Calculated properties

crystal & system & functional & remark & shortest Si–Si bond length [angstrom] & longest Si–Si bond length [angstrom] & substrate–adsorbate bond distance d(Si–C) [angstrom] \\
\hline
Cl-terminated Si(100)-(2×1) (one Cl per dimer atom) & surface Si atom (bonded to 3 Si, and to C of the adsorbate; 1.9 Å below the adsorbate-free surface's top heavy atom) beside reacted ZnMe2 (split into CH3ClZn (with Cl from the slab, with no bond to the surface) and CH3 (on Si)), at a coverage of 0.85/nm² & r2SCAN+rVV10 & other products may be lower & 2.36 & 2.41 & 1.88 \\